Simulation summary

Calculations on the Si-terminated IrSi(011) surface with one Si atom at 1.5 Å depth replaced by Ir (axes b < a < c) with r2SCAN+rVV10 on rescaled rev-vdW-DF2 geometries (remark: the same calculation in rev-vdW-DF2 missed its lab check on pure metals; a whole plane shifted sideways, so it may depend on the slab's size) yield an Ir_Si defect formation energy with chemical potentials from solid Ir and solid Si of 2.88 eV. Calculations on BH3 adsorbed on the Ru(0001) surface precovered with 23.6 × 10^14 B atoms/cm² (1.02 nm² cell) with optB88-vdW//rev-vdW-DF2 (remark: the same calculation in rev-vdW-DF2 missed its lab check on clean surfaces; the surface itself rearranges; the layer rearranges into a lower form than its reference; the search may have missed a lower arrangement of the layer) yield an adsorption energy ΔE_ads (exothermic negative) of -1.81 eV and a ΔE_ads relative to the clean surface (positive = weaker adsorption) of 0.95 eV. Calculations on non-polar orthorhombic (Pbcn) HfO2 with La on 12.5% of the cation sites and compensating vacancies on 3.12% of the O sites, with the dopants filling adjacent cation planes in turn, normal to the polar phase's b axis (stress-free, Hf28La4O62 cell) with DFT (PBEsol) (remark: not checked against measurements) yield a pseudocubic short-axis length of 5.075 Å, a second-longest pseudocubic lattice parameter of 5.170 Å and a longest pseudocubic lattice constant of 5.544 Å. With r2SCAN+rVV10, we obtain for (0001)-oriented wurtzite AlN between shorted (111)-oriented platinum electrodes (8 cation planes thick, fcc Pt strained to fit the film, abrupt single-domain model, with 1 N added for each outermost cation at its top interface, polarized toward the top interface) (remark: not checked against measurements; an electrode reconstructed) a zero-field P_z of the mid-film structure (layered hexagonal reference) of 131.9 μC cm⁻², a mid-film electric displacement of 129.2 μC cm⁻² and a mid-film ε_⊥ (vs. bulk clamped to the film's in-plane lattice) of -0.3 %. Calculations on one W adatom on W(110) with substitutional Ir at x = 0.25 in the first atomic layer with DFT (PBEsol) (remark: not checked against measurements; the added element's arrangement is assumed) yield a hopping barrier along the easiest diffusion direction of 1.576 eV and an activation energy for adatom exchange with a surface atom of 1.862 eV. With HSE06 ΔSCF on r2SCAN+rVV10 geometries, we obtain for a surface O atom (bonded to H and In, and to Zn of the adsorbate; donating an H bond to O; 2.1 Å below the adsorbate-free surface's top heavy atom) beside the adsorbed product of the step O-H* + O-ZnEt* → (O)2Zn* + C2H6 (earlier: ZnEt2 binds at O-H and loses Et as C2H6) on amorphous InGaZnO4 with 6.9 OH per nm² (coverage 0.86 per nm²) (remark: its lab check passed, but had no case like this; one small patch, and a learned potential made the glass; the surface is metastable, as it has a lower form; the product may have lower forms) an O 1s BE (vs. E_vac of the adsorbate-free surface, one-point calibration to experiment) of 535.97 eV and an oxygen 1s core-electron binding energy shift (ΔCEBE) from the same level in the substrate of 1.43 eV. With RPBE on r2SCAN geometries, we obtain for one impact of a neutral 50 eV Ar atom on bare monoclinic HfO2(-111) (incident at 75° from the normal, on a line that passes 0.52 Å from O at the top and 1.84 Å from Hf 0.9 Å below the top, slab at 0 K) (remark: not checked against measurements; one trajectory, not a mean; too near zero to tell its sign) an energy of the relaxed post-impact slab and all outgoing species at rest, relative to the initial slab plus the isolated projectile of -0.03 eV. With r2SCAN meta-GGA, we obtain for Ca interstitial in a-Al3O3N (charge +2, Fermi level at mid-gap, mean over cells' lowest sites) (remark: not checked against measurements; a learned potential made the glass; the glass settled further in some cells) a solution energy referenced to bulk Ca of -1.75 eV and a solution energy relative to an isolated Ca atom of -3.86 eV.